Calculated properties

Formula & Symmetry & System & Functional & Remark & Result \\
\hline
Ir$_3$CoSr$_4$O$_{12}$ & P$\bar{1}$ & - & r2SCAN+U & - & elastic tensor component C$_{66}$ 61.8 GPa; elastic tensor component C$_{16}$ -0.3 GPa \\
Bi$_2$Ba$_4$O & I4mm & Gd incorporated on the Ba sublattice, 4b position, fractional coordinates 0, 0.5, 0.16, optimal growth conditions for forming the defect & r2SCAN+rVV10 with HSE06 band edges & further charges may be stable & formation energy at the VBM for charge state +1 -0.12 eV; formation energy at the VBM for charge state 0 0.94 eV \\